First-principles data

DFT-HSE06 predicts that a Si atom (bonded to 1 O at 1.67 Å and 3 Si at 2.36 to 2.57 Å; 1.4 Å from the defect's centre; 0.6 Å into the Si from the interface) at an O vacancy (charge 0; 0.5 Å into the amorphous SiO2 from the interface) in a stack of SiO2 on (001)-oriented Si (remark: one small model of the interface) has a q_Si (IAO, ground state) of 0.50 e.